Within DFT-PBEsol, a substitutional Rh impurity at the Zn site (Rh(Zn)) in chalcopyrite ZnSnP₂ (space group I-42d, #122) (sublattice concentration 1/10) is found to have a substitution energy of 0.87 eV.
A substitutional Mg impurity at the Cu site (Mg(Cu)) (site 1 of 2) in enargite-type Cu₃SbS₄ (sublattice concentration 1/12) was studied in PET-OMat-S (machine-learned potential), where its substitution energy equals -1.78 eV.
Pb substituting for Ga (6-fold site) in KGa3 (space group F222) (1 in 18) was studied in DFT-PBEsol, where its substitution energy equals 0.81 eV.
Al substituting for Ti in TiSnS2Se2 (space group P-3m1) (1 in 4) was studied in SCAN (remark: doubtful: it includes the strain energy of another functional's geometry), where its substitution energy equals 2.02 eV.